{"compound": "dimerized Si(100) (2×1) with a monolayer of F, one on each dimer atom", "system": "surface F atom (bonded to Si, and to Hf of the adsorbate; level with the adsorbate-free surface's top heavy atom; one of 2 alike) beside reacted HfCl4 (split into Cl3FHf (with F from the slab, on F) and Cl (on Si)), surface coverage 0.85 nm⁻²", "method": "r2SCAN on r2SCAN+rVV10 geometries", "remark": "other products may be lower", "Bader charge of F (ground state) [e]": -0.87, "Bader charge of F (with the core hole, counting its charge) [e]": -0.09, "range of the initial-state F 1s shifts over the like atoms (highest less lowest) [eV]": 0.11}
{"compound": "rhombohedral BaTiO3", "space_group": "R3m", "system": "As replacing O", "method": "DD-RSH-CAM", "remark": "a charge may not be stable; this method missed its lab check on levels", "emission width at 300 K (hole capture at charge -1) [eV]": 0.57}